Simulation summary

Formula  Case  Theory  Remark  Ti 2p3/2 CLS relative to the substrate component [eV]
hydroxylated anatase TiO2(001), with 4.7 terminal OH per nm²  surface Ti atom (bonded to 5 O, and to N of the adsorbate; 1.6 Å below the adsorbate-free surface's top heavy atom; one of 2 alike) beside intact adsorbed N2H4, coverage 0.78 per nm²  HSE06 ΔSCF on r2SCAN+rVV10 geometries  the real surface's full reconstruction is left out; less sure for a transition metal in a compound  -0.17